First-principles data

Compound & System & Theory & Remark & Result \\
\hline
SiHCl3 adsorbed on Ru/Si-terminated CsCl-type RuSi(110) & - & RPBE//rev-vdW-DF2 & the same calculation in rev-vdW-DF2 missed its lab check; some starts fell apart, so it may be short-lived & binding energy to the surface (negative if bound) 0.53 eV; ΔE_form with HCl, SiH4 and H2 gases as the energy reference -1.61 eV \\
the aqueous equilibrium [Bi(C2H3N3)(H2O)7]³⁺ ⇌ [Bi(C2H3N3)(OH)(H2O)4]²⁺ + 2 H2O + H⁺ & ligand, in any protonation state: 1,2,4-triazole & PBE0-D3(BJ)/SMD//B3LYP-D4 with no outer waters and a literature proton hydration energy & the same calculation in ωB97M-V/SMD missed its lab check; the method's mean absolute error on like measurements is 4.1 log units & acid dissociation exponent at 25 °C -0.6 \\
otherwise Cl-terminated Si(001)-(2×1) & reaction Si2H6(g) → Si2H5* + H* (dissociative adsorption) at the two atoms of one dimer (bare Si and bare Si), 2.36 nm² simulation cell & r²SCAN+rVV10 & not checked against measurements & adsorption energy of the reactant before it reacts (negative values mean binding) -0.70 eV; reaction energy relative to the separated reactants -2.47 eV \\
a-Si3N4 with 4.3 NH2/nm² and 4.3 NH/nm² & reaction N-H* + Hf(OtBu)4 → N-Hf(OtBu)3* + tBuOH (Hf(OtBu)4 = tetrakis(tert-butoxo)hafnium), lateral cell area 2.33 nm², under 10 Pa of gas & transition-state theory on ωB97M-V//r²SCAN+rVV10 & r2SCAN+rVV10 missed its lab check on sticking probabilities; its edge-sharing tetrahedra may be unusually reactive; one patch of a glass that a learned potential made; the slab has a lower form & log10 of the site-normalised net rate (s⁻¹) at 150 °C, parallel reactions not considered 4.1; log10 of the site-normalised net rate (s⁻¹) at 250 °C, parallel reactions not considered 3.5; log10 of the site-normalised net rate (s⁻¹) at 350 °C, parallel reactions not considered 1.9; log10 of the site-normalised net rate (s⁻¹) at 450 °C, parallel reactions not considered 0.7 \\
elementary step cyclo[C(CH)CHCHCHCH]* + O* -> cyclo[C(C)CHCHCHCH]* + OH* on the Rh(111) surface & - & rev-vdW-DF2 & - & r(C···H) of the scissile bond in the transition structure 1.43 Å; TS H···O distance (bond formation) 1.24 Å; magnitude of the imaginary frequency at the transition state in the rigid-slab approximation 1645 cm⁻¹; Bader charge on the adsorbate in the transition state (net) -0.96 e; ZPVE correction to the forward barrier height -0.14 eV \\
an extra La atom in organosilicate glass (SiCOH) with one methyl group to three Si & charge 0, mean over cells' lowest sites & DFT (r2SCAN) & this method missed its lab check; the glass is a bond-switching model & d_min(La–X), X = any neighbouring atom 2.20 Å \\
unimolecular gas-phase decomposition of ZnCl(OH) to ZnCl + OH & - & PBE0-D3(BJ)//ωB97X-D3(BJ) & not checked against measurements & energy required to break the bond at T = 0 K 3.97 eV \\
a-In-Ga-O (cation ratio In:Ga = 2:1) & O atom (neighbours Ga at 1.88 Å (which has 5 O), Ga at 2.04 Å (5 O), In at 2.15 Å (6 O); 2.49 Å from the defect) at an O vacancy (charge 0; the missing O was bonded to 1 In and 2 Ga; nearest metals Ga at 2.0 Å, In at 2.1 Å, Ga at 2.3 Å, In at 2.4 Å and In at 3.2 Å) & DFT (r2SCAN) & such values missed their lab check; a learned potential made the glass & ¹⁷O quadrupolar coupling constant C_Q 2.26 MHz; asymmetry parameter of the nuclear quadrupole interaction 0.21 \\